PBEsol on r2SCAN+rVV10 geometries predicts that an unsupported (111) nanosheet comprising 5 cationic layers of m-Hf<sub>0.5</sub>Zr<sub>0.5</sub>O<sub>2</sub> (P21/c) (alternating Hf/Zr layers, coverage of 1 HCl per 49 Å² surface cell on each side) (remark: not checked against measurements) has a surface energy γ (mean of both faces, relative to the crystal and free HCl at 0 K) of 0.75 J m-2, an E<sub>rel</sub> w.r.t. monoclinic P21/c bulk and HCl(g) at 0 K of 228.1 meV per cation and a mean HCl uptake energy per molecule, relative to the adsorbate-free film (negative if downhill) of -1.815 eV. harmonic transition-state theory on optB88-vdW//rev-vdW-DF2 predicts that the step NH<sub>2</sub>* + O* → NH* + OH* on the Si-terminated (112) facet of the tetragonal phase of WSi<sub>2</sub> (remark: the same calculation in rev-vdW-DF2 missed its lab check on barriers; the surface itself rearranges) has a log10 k<sub>fwd</sub> (s⁻¹ per site, unit coverages) at 200 °C of 0.2, a log10 k<sub>fwd</sub> (s⁻¹ per site, unit coverages) at 300 °C of 2.2 and a log10 k<sub>fwd</sub> (s⁻¹ per site, unit coverages) at 400 °C of 3.7. r2SCAN+rVV10//rev-vdW-DF2 gives the reaction MoH2(EtCp)2(g) + 9 CH3OH(g) → Mo(s) + 9 CO(g) + 14 CH4(g) (remark: this method missed its lab check, putting depositions too far uphill) an electronic energy of reaction of 0.43 eV, a reaction Gibbs energy at 200 °C with all gaseous species at partial pressures of 1 bar of -9.55 eV, a reaction Gibbs energy at 300 °C with all gaseous species at partial pressures of 1 bar of -11.36 eV and a reaction Gibbs energy at 400 °C with all gaseous species at partial pressures of 1 bar of -13.14 eV. r2SCAN+rVV10 predicts that the reaction Si-N + CH3OH → Si-OCH3 + H-N of one molecule with one Si-N bond in a-SiN:H with 20 at.% H (Si<sub>44</sub>N<sub>62</sub>H<sub>26</sub> model) (at one 1.79 Å bond picked for a low transition state and for a low product, with the attacked Si bonded to 1 H and 3 N, and the leaving N to 1 H and 2 Si at angles of 109° and 136° to the bond) (remark: the glass is a bond-switching model; includes a lasting rearrangement of the glass) has a zero-point shift in the energy of the molecular precursor state at the bond (free gas and empty glass as reference) of 0.07 eV. PBEsol on rescaled r2SCAN geometries gives the bound C–vacancy pair, with the vacancy on the Ni site, in NiAl in Pm-3m, cubic (remark: not checked against measurements) a log10 of the vacancy concentration per host atom required to trap 50% of the C at 100 °C of -5.9, a log10 of the vacancy concentration per host atom required to trap 50% of the C at 400 °C of -3.5 and a log10 of the vacancy concentration per host atom required to trap 50% of the C at 800 °C of -2.4. DFT-PBEsol predicts that randomly placed Si atoms on Rh sites in Rh in Fm-3m (12.0 per 100 lattice sites) has a D<sub>calc</sub> of 11.7 g cm⁻³ and a volume change relative to the perfect crystal with the same number of lattice sites (uncertainty at least 0.5 percentage points) of -1.0 %. ωB97X-D3(BJ) gives gaseous Al(CH3CH(CH3)O)F2 a dipole moment μ of 2.54 D. r2SCAN+rVV10 gives the etch step (*Ge)2GeF2 + HCl(g) → (*Ge)GeClF2 + *GeH (HCl breaking the Ge-Ge back bond; once the site has reacted with 1 HF) on Ge(100)(2×1) with two H atoms per dimer (one on each Ge) (1.28 nm² supercell) a barrier ZPE correction (referenced to the adsorbed initial state) of -0.11 eV, a change in zero-point energy from the separated reactants to the transition state of -0.06 eV, a vibrational zero-point correction to ΔE<sub>ads</sub> of the unreacted molecule of 0.05 eV and a ZPE correction to ΔE<sub>rxn</sub> (product relative to separated reactants) of 0.04 eV. DFT-PBEsol predicts that the band of the bend of NH bonded to two Si (the highest in wavenumber of 4 such; one mode per cell) at the reacting site after the step N-HfCl3* + NH3 → N-HfCl2(NH2)* + HCl (earlier: HfCl4 binds at N-H and loses Cl as HCl) on β-Si<sub>3</sub>N<sub>4</sub>(0001) (NH<sub>2</sub>: 6.0 nm⁻², NH: 6.0 nm⁻²) (1.5 nm² supercell) (remark: not checked against measurements; the product may have lower forms; rough, from few k-points) has an infrared intensity per cell, sum of the two in-plane polarizations of 350 km/mol. r2SCAN + one-dimensional multiphonon theory with HSE06 coupling predicts that Si replacing Hf in m-HfO<sub>2</sub> (net magnetization 0 μB (q = 0), 1 μB (q = -1), metastable geometry for q = 0) (remark: one vibration describes it poorly; from an extrapolated curve; such values missed their lab check badly, and real capture can be far faster) has an electron capture cross section by direct multiphonon emission at room temperature for the defect in charge state 0 of 2.3e-21 cm². LAK + Boltzmann transport predicts that L10 TiAl(111) with one adsorbed C atom per cell (111 Å² surface cell) (remark: the same calculation in r2SCAN missed its lab check on pure metals) has a 1 - p (0 for a specular surface) of 0.914, a resistivity size-effect coefficient per surface, Δρ × t, thick-film limit, average over current directions of 16.66 μΩ cm nm, a thickness-normalized surface resistivity contribution, Δρ·t per surface, thick film, [1-10] current direction of 13.09 μΩ cm nm, a thickness-normalized surface resistivity contribution, Δρ·t per surface, thick film, [11-2] current direction of 20.22 μΩ cm nm, a diffuse electron scattering cross section per defect of 11.8 Å² and an increase in ρt over the clean surface, normalized to 1 defect per nm² of 2.16 μΩ cm nm. HSE06 ΔSCF gives an added Sn atom (bonded to 6 O at 2.03 to 2.12 Å; 6.6 Å into the amorphous In3GaZn2O8 from the interface) at Sn on In's site with added H (charge +2; 7.1 Å into the amorphous In3GaZn2O8 from the interface) in a stack of amorphous Al<sub>2</sub>O<sub>3</sub> on an amorphous In<sub>3</sub>GaZn<sub>2</sub>O<sub>8</sub> substrate (remark: atoms' shifts narrowly missed their lab check; one small model of the interface) a Sn 3d5/2 peak position (binding energy, amorphous In<sub>3</sub>GaZn<sub>2</sub>O<sub>8</sub> VBM at zero, calibrated to one experimental peak) of 484.72 eV. transition-state theory on r2SCAN+rVV10 gives the reaction MoCl5 → MoCl4* + Cl* at a full inhibitor layer of acetic acid (bound by AcOH + OH* → C2H3O2* + H2O; 3.9 per nm²), less one molecule per cell, on amorphous Ta<sub>2</sub>O<sub>5</sub> surface bearing 4.7 OH groups per nm² (1.27 nm² supercell, gas pressure 10 Pa) (remark: not checked against measurements; one patch of a glass that a learned potential made; the slab has a lower form; with estimated vibrations) a log10 A (s⁻¹), reaction from the adsorbed state, 400 °C of 13.2 and a log10 of the first-order rate constant for reaction of the adsorbed species, in s⁻¹, at 400 °C of 5.7. rev-vdW-DF2 predicts that substitutional Br on the Ni site 4.4 Å below the Ni-terminated δ-Ni<sub>2</sub>Si(100) surface (indices refer to a cell with b < a < c) (remark: this method missed its lab check on pure metals; the clean slab may be magnetic; metastable, as a structure with a displaced host atom lies over 1 eV lower) has an energy to replace nickel with bromine, using ferromagnetic solid nickel and gas-phase HBr minus ½ H<sub>2</sub> as reservoirs of 5.14 eV. r2SCAN-D4//ωB97X-D3(BJ) gives the gas-phase reaction Si(CH3)2(N(CH3)2)2 + Si(OH)(CH3)(OSiH3)2 → Si(CH3)(OSiH3)2(OSi(CH3)2(N(CH3)2)) + HN(CH3)2 (second reactant: a molecular model of a silanol beside a methyl; surface modeled: a low-k organosilicate) (remark: not checked against measurements) a molar reaction enthalpy Δ<sub>r</sub>H at T = 298 K of -81.8 kJ mol⁻¹. HSE06 on r2SCAN geometries gives an O atom (bonded to 3 In; 3.60 Å from the defect) at an O vacancy holding two H (charge 0; as two H on metals; the missing O was bonded to 4 In; nearest metals In at 2.1 Å, In at 2.4 Å, In at 2.7 Å, In at 2.8 Å and In at 3.5 Å) in glassy In<sub>2</sub>O<sub>3</sub> (remark: such values missed their lab check; a learned potential made the glass; includes a lasting rearrangement of the glass) a ¹⁷O quadrupolar coupling constant C_Q of 6.11 MHz.